Computed values

## single Cs atom on freestanding 1T-TiS$_2$ monolayer with one S vacancy in the top S layer, in its adsorbed configuration, reached from the upper face
r2SCAN+rVV10 results
Q$_B$(Cs): 0.89 e
Hirshfeld atomic spin moment, Cs: 0.01 μ_B
net magnetic moment (spin): 3 μ_B
minimum Cs–S distance: 3.74 Å
minimum Cs–Ti distance: 4.11 Å